- HCOOH(ads) → CHOH(ads) + O(ads) on Mo(110) at an O precoverage of 10.7 nm⁻², surface cell area 1.12 nm²: harmonic transition-state theory on RPBE//rev-vdW-DF2 (remark: the layer has a lower arrangement that the search missed; the barrier may be far too high, as the path may not begin at the reactant's lowest pose; counts from the reactant's rearranged layer; the top may be too high, as its layer is in a higher form than the reactant's; any barrier to entering the layer is left out) log10 of the reactive uptake coefficient at 300 °C, excluding site blocking by the layer -16.2